Calculated properties

Au₄Lu [I4/m, No. 87] | r2SCAN+rVV10 | net magnetization 0.00 μB/atom
BAs:Be (N_Be = 10^19.7 cm⁻³, T_growth = 880 °C, anion share = 0.2) | VASP (PBEsol with hybrid band edges) | log10 of the p-type carrier density in 1/cm³ 19.70 | thermal ionisation energy of the acceptor 0.0474 eV | supersaturation Δμ 0.252 eV